Calculated properties

Formula & Symmetry & System & Functional & Result \\
\hline
As2 Fe1 Nb4 Zr2 & No. 38 & - & MS0 & density of states within about 0.2 eV of the Fermi level 0.471 states/eV per atom \\
Zr6GaP2 & P-62m & +3% biaxial strain in the (0001) plane, other dimensions held & LDA+SOC & density of states within about 0.2 eV of the Fermi level 0.391 states/eV per atom; energy relative to the unstrained cell 33.70 meV/atom; mean in-plane stress, positive in tension 9.197 GPa \\
Au1 B4 Mg1 & No. 191 & - & LDA (VWN) & density of states within about 0.2 eV of the Fermi level 0.297 states/eV per atom \\
As1 Se2 & No. 166 & cell parameters taken from SbSe2 & r2SCAN+D3(BJ) & density of states within about 0.2 eV of the Fermi level 0.704 states/eV per atom \\
A15 Mo3Ge & No. 223 & pressure: 1.5 GPa & GGA-PBEsol & density of states within about 0.2 eV of the Fermi level 0.519 states/eV per atom \\
Ir1 Sb2 Zr6 & No. 189 & +2.4% (0001) biaxial strain & MS-PBEl & density of states within about 0.2 eV of the Fermi level 0.666 states/eV per atom \\
Mg4 Sr1 Y3 & No. 123 & cell parameters taken from SrCa3Mg4 & PBEsol+U & density of states within about 0.2 eV of the Fermi level 1.239 states/eV per atom \\
As2 Sc3 Se1 & No. 164 & - & LDA & density of states within about 0.2 eV of the Fermi level 0.301 states/eV per atom \\